Compound; Space group; System; Functional; Remark; Result
(010) HfIrAl2 surface; Cmcm; film thickness 9.6 Å; DFT-r2SCAN; -; density of states within about 0.2 eV of the Fermi level 0.434 states/eV per atom
La3Fe2B2N3; I4/mmm; (100) surface, 5.5 Å film; DFT-PBEsol; -; "density of states within about 0.2 eV of the Fermi level 0.535 states/eV per atom; spin polarisation near the Fermi level -11.85 %; largest spin moment on one atom 2.176 μB"
(100) ZrAuCu surface; I4mm; film thickness 6.8 Å; r²SCAN+SOC; -; density of states within about 0.2 eV of the Fermi level 0.798 states/eV per atom
(110) La4SbSe2S surface; Imma; film thickness 12.2 Å; DFT-HSE06; -; density of states within about 0.2 eV of the Fermi level 0.433 states/eV per atom
(110) Fe3Pd5 surface; P4/mmm; film thickness 9.6 Å; DFT-PBEsol; -; "density of states within about 0.2 eV of the Fermi level 0.771 states/eV per atom; spin polarisation near the Fermi level -61.80 %; largest spin moment on one atom 3.252 μB"
(11-20) LaAg2Zn surface; R-3m; film thickness 4.6 Å; DFT-r2SCAN; -; density of states within about 0.2 eV of the Fermi level 0.924 states/eV per atom
(110) Ni3Fe surface; P4/mmm; film thickness 3.5 Å; PBEsol+SOC; -; "density of states within about 0.2 eV of the Fermi level 1.376 states/eV per atom; largest spin moment on one atom 2.937 μB; largest orbital moment on one atom, in size 0.070 μB"
(001) Ti2WCu4Al surface; P21/m; film thickness 11.3 Å; DFT-PBEsol; -; density of states within about 0.2 eV of the Fermi level 0.819 states/eV per atom
Ag2TcBr6; R-3; nanosheet, 1L; HSE03; -; density of states within about 0.2 eV of the Fermi level 0.830 states/eV per atom
(010) Fe5Si surface; Cmmm; film thickness 17.7 Å; DFT-r2SCAN; -; "density of states within about 0.2 eV of the Fermi level 0.688 states/eV per atom; spin polarisation near the Fermi level -48.48 %; largest spin moment on one atom 2.955 μB"
AgCu9; C2/m; (010) surface, 3.6 Å film; DFT-r2SCAN; -; density of states within about 0.2 eV of the Fermi level 0.394 states/eV per atom
(11-20) Ti2AlC surface; R3m; film thickness 7.6 Å; DFT-r2SCAN; -; density of states within about 0.2 eV of the Fermi level 0.723 states/eV per atom
NiCuIn4; P4/mmm; (101) surface, 10.7 Å film; DFT-PBEsol; doubtful; density of states within about 0.2 eV of the Fermi level 0.493 states/eV per atom
(101) La2SbO2 surface; I4/mmm; film thickness 11.5 Å; r²SCAN+SOC; doubtful: the cells may differ in a second way, such as a distortion that only some of them made, so their differences needn't come from the stated change; density of states within about 0.2 eV of the Fermi level 0.100 states/eV per atom
(100) Ta4W surface; I4/m; film thickness 3.6 Å; DFT-r2SCAN; -; density of states within about 0.2 eV of the Fermi level 1.264 states/eV per atom
(110) B2 uranium monoarsenide surface; -; film thickness 9.8 Å; DFT-HSE06; -; "density of states within about 0.2 eV of the Fermi level 0.386 states/eV per atom; spin polarisation near the Fermi level 57.34 %"
(10-10) Zr3Rh2AuAl3 surface; P-62m; film thickness 12.5 Å; r²SCAN+SOC; -; density of states within about 0.2 eV of the Fermi level 0.575 states/eV per atom
Co8Sn; I4/mmm; (101) surface, 9.7 Å film; DFT-PBEsol; -; "density of states within about 0.2 eV of the Fermi level 1.046 states/eV per atom; spin polarisation near the Fermi level -62.58 %; largest spin moment on one atom 1.789 μB"
TiWO3; C2/m; (100) surface, 10.4 Å film; SCAN+rVV10; -; density of states within about 0.2 eV of the Fermi level 0.491 states/eV per atom
(10-10) Ti6ZnAs2 surface; P-62m; film thickness 11.9 Å; SCAN+rVV10; -; density of states within about 0.2 eV of the Fermi level 1.064 states/eV per atom
(101) ZrPd5Zn4 surface; P4/mmm; film thickness 11.8 Å; DFT-PBEsol; doubtful; density of states within about 0.2 eV of the Fermi level 0.460 states/eV per atom
Ti2Al; P-62m; -; r²SCAN+D3(BJ)-ATM; -; density of states within about 0.2 eV of the Fermi level 0.586 states/eV per atom
(001) Sc3Hf2N4 surface; C2/m; film thickness 20.2 Å; DFT-HSE06; -; density of states within about 0.2 eV of the Fermi level 0.314 states/eV per atom
(11-20) ordered AlP0.5As0.5 surface; P-6m2; film thickness 5.5 Å; PBEsol+D3(BJ); doubtful; density of states within about 0.2 eV of the Fermi level 0.196 states/eV per atom